Calculated properties

We ran r²SCAN+rVV10 on Pca2₁ Hf<sub>0.5</sub>Zr<sub>0.5</sub>O<sub>2</sub> with Mg on 6.25% and Nb on 12.5% of the cation sites (fully relaxed, one Hf<sub>13</sub>Zr<sub>13</sub>Nb<sub>4</sub>Mg<sub>2</sub>O<sub>64</sub> SQS, uniform switching through the tetragonal P4_2/nmc structure) (remark: not checked against measurements; the tetragonal structure is distorted) and found that its polarization switching barrier is 49.7 meV per formula unit, its reaction energy of polarization switching, E<sub>final</sub> − E<sub>initial</sub>, without dopant rearrangement is -9.1 meV per formula unit and its c-axis spontaneous polarization, half the polarization change on switching is 52.9 μC cm⁻². We ran RPBE//r²SCAN+rVV10 on the reaction HfBr3* + F* + SiBr4(g) → HfBr4* + SiFBr3(g) at the added Hf atom (originally bonded to 6 F) on HfF<sub>4</sub>(100) with one added HfF<sub>4</sub> unit (1.52 nm² slab cell) (remark: not checked against measurements; a state may be metastable) and found that its ΔE of ligand uptake is -0.41 eV. When a layer of N atoms adsorbed on the (10-12) surface of NbSi<sub>2</sub> terminated by Si (9.8 N atoms per nm²) is calculated with r²SCAN+rVV10 on rescaled rev-vdW-DF2 geometries (remark: the same calculation in rev-vdW-DF2 missed its lab check on pure metals; the layer reconstructs the surface, and other reconstructions may be lower), the ⟨E<sub>ads</sub>⟩ per N, reference NH<sub>3</sub>(g) − 3/2 H<sub>2</sub>(g), negative if exothermic is 0.06 eV. When tetragonal Hf<sub>0.75</sub>Zr<sub>0.25</sub>O<sub>2</sub>:Si (P42/nmc, Si at 6.25% of cations) (0 GPa, Hf<sub>23</sub>Zr<sub>7</sub>Si<sub>2</sub>O<sub>64</sub> quasirandom supercell, single configuration) is calculated with DFT (PBEsol) (remark: the same calculation in r2SCAN+rVV10 missed its lab check; the tetragonal cell is distorted, and is tetragonal only on average; the cell is held, and may deform if free), the orientationally averaged static dielectric constant, clamped cell is 41.9, the minimum principal value of the static relative permittivity tensor at fixed strain is 20.7, the intermediate principal value of the clamped static dielectric tensor is 41.9 and the highest principal static k value at fixed strain is 63.1. We ran RPBE//rev-vdW-DF2 on the reaction Ir(C2H4)2(acac)* + O* → Ir(CH3C(O)CC(CH3)O)(C2H4)2* + OH* on Ir(211) precovered with 7.7 O per nm² (1.82 nm² cell, acac: acetylacetonate) (remark: the barrier may be too high, as the path starts above the reactants' lowest state; the clean surface's cell may differ in width; it binds differently on the clean surface) and found that its E<sub>TS</sub>(covered) − E<sub>TS</sub>(clean), both relative to the gas phase is 4.10 eV. We ran r²SCAN ΔSCF on HSE06 geometries on an N atom (bonded to 3 Ga at 1.84 to 1.85 Å; 0.0 Å from the defect's centre; 1.0 Å into the Al0.25Ga0.75N from the interface at the N face (000-1) of Al0.25Ga0.75N) at an N dangling bond (backed by three Ga) (charge -1; 1.0 Å into the Al0.25Ga0.75N from the interface at the N face (000-1) of Al0.25Ga0.75N) in a stack of Si3N4 on the polar faces of Al0.25Ga0.75N (remark: atoms' shifts narrowly missed their lab check; one small model of the interface) and found that its N 1s BE shift (reference: mean line position inside defect-free Al<sub>0.25</sub>Ga<sub>0.75</sub>N) is -1.47 eV. When a gold dopant on a silicon site (Au<sub>Si</sub>) in 4H-carborundum [P6<sub>3</sub>mc] (4H polytype, charge -2, spin 1/2, on the hexagonal site of Si, about Cs symmetry, nucleus: C with 4 Si at 1.87 to 1.90 Å, 4.76 Å from the atom with the most spin, mean of 2 alike) is calculated with PBEsol on HSE06 geometries, the carbon-13 contact hyperfine coupling is 12.1 MHz, the anisotropic ¹³C HFC A<sub>aniso</sub> (A∥ = A<sub>iso</sub> + 2A_aniso) is 5.51 MHz and the atomic spin population (Voronoi partitioning) is 0.048 electrons. We ran r²SCAN+rVV10 on the etch step *AlF2 + *N + HF(g) + H2O(g) → *AlF2-F + *N-H + H2O(g) (HF splitting its H-F bond over AlF2 and N, with H2O as the proton's relay) on AlN(0001) at 0.75 monolayer F coverage (per outermost Al atom) (A<sub>cell</sub> = 1.00 nm²) (remark: not checked against measurements; a barrierless path may exist; a higher saddle may lie on the way; a lower path may exist; other bonds change too; the polar slab has an unscreened field; the saddle covers only a later part of the step) and found that its overall reaction barrier, taken as the greatest climb from any state to a later one on the energy profile including desorption is 3.86 eV.